formula	system	theory	remark	initial-state O 1s binding-energy shift (relative to its element's mean in the defect-free film) [eV]	initial-state O 1s binding-energy shift (relative to the same atom without the defect) [eV]
a-InGaZnO4 (cooling rate 270 K/ps)	O atom (bonded to 2 Ga and 1 Zn; 3.11 Å from the defect) at an O vacancy holding one H (charge +1; as H on metal; the missing O was bonded to 2 In and 2 Zn; nearest metals Zn at 1.8 Å, Zn at 1.8 Å, In at 2.6 Å, In at 2.7 Å and Ga at 2.8 Å)	r2SCAN	not checked against measurements; a learned potential made the glass; without the cell's charged background, about 0.2 eV higher per unit of positive charge; with the core hole its sign may differ	-0.12	-0.05